First-principles data

| formula | case | method | Cl-Si bond length within the adsorbate [Å] | Si-H bond length within the adsorbate [Å] |
|---|---|---|---|---|
| SiHCl3 adsorbed on Si-terminated PtSi(011) (axes b < a < c) precovered with 3.8 CH2CHCH2 per nm² | 1.58 nm² cell | rev-vdW-DF2 | 2.05 | 1.48 |
| SiH2Cl2 adsorbed on Si-terminated Mo3Si(110) precovered with 8.9 Si per nm² | 1.35 nm² cell | rev-vdW-DF2 | 2.06 | 1.48 |